Calculated properties

Formula  Space group  System  Method  Remark  Highest power factor normalised by the relaxation time at 300 K [×10¹⁰ W/(m K² s)]  Highest power factor normalised by the relaxation time at 600 K [×10¹⁰ W/(m K² s)]  Highest power factor normalised by the relaxation time at 900 K [×10¹⁰ W/(m K² s)]
AgZn2InTe4  I-42m  holes  r2SCAN + spin-orbit coupling  The undoped crystal's own electrons and holes change the coefficient by 10 μV/K or more up to 10¹⁸ per cm³ at 900 K, and the second set's often at heavier doping and lower temperature too. Those values hang on the gap, and on giving electrons and holes the same relaxation time. r2SCAN usually makes a gap too narrow. HSE06 gives these bands a gap of 1.28 eV  5.6  17  32